Simulation summary

HSE06 run on Fe4TaHf5 (#123), (110)-oriented surface, thickness t = 6.6 Å (remark: doubtful) finished: E_vac − E_F = 4.35 eV
r2SCAN run on In3HfSc2 (#123), (101)-oriented surface, thickness t = 12.2 Å finished: E_vac − E_F = 3.64 eV
TM run on Ta4Mo, (001) film, about 8 Å thick ({100} on the underlying cubic axes) finished: E_vac − E_F = 4.08 eV
optPBE-vdW run on Ta3Ge2 (#127), (100)-oriented surface, thickness t = 6.8 Å finished: E_vac − E_F = 4.64 eV
SCAN+rVV10 run on Zr3Te (P4/mmm), (110) surface, 10.5 Å film finished: E_vac − E_F = 3.85 eV
r2SCAN run on ZnTi2Ge3, (110) slab, around 8 Å in thickness, indices relative to the ordered structure's axes, outermost Ti exchanged for Mn (remark: doubtful) finished: E_vac − E_F = 4.40 eV
HSE06 run on Pt2Pd2Sn (C2/m), (110) surface, 10.2 Å film finished: E_vac − E_F = 4.74 eV
rVV10 run on Fe2Te (#164), two-dimensional structure, 2L finished: E_vac − E_F = 4.20 eV
r2SCAN run on Sc4PdZnGa2 (R-3m), (11-20) surface, 4.7 Å film finished: E_vac − E_F = 3.62 eV
r2SCAN run on HfSTe, Lu replacing Hf (12-fold site) in a sheet, 1 out of 12 (remark: doubtful) finished: E_vac − E_F = 5.46 eV
HSE06+D3(BJ) run on Ta2BSe2 (R-3m), sheet, 3 layers (remark: doubtful) finished: E_vac − E_F = 5.32 eV
LDA run on SnNiSb (#166), (0001)-oriented surface, thickness t = 7.0 Å finished: E_vac − E_F = 4.52 eV